| formula | system | functional | remark | E_f/adsorbate (mean) at 3.5 per nm², gas references SiH4, HCl and H2 [eV] | E_f/adsorbate (mean) at 5.2 per nm², gas references SiH4, HCl and H2 [eV] |
|---|---|---|---|---|---|
| layer of adsorbed SiCl on Ni/Si-terminated NiSi(010) (lattice parameters b < a < c) | periodic surface cell of 1.16 square nanometres | RPBE//rev-vdW-DF2 | not checked against measurements; lies above a mixture of thinner and denser layers in rev-vdW-DF2 | -1.42 | -1.40 |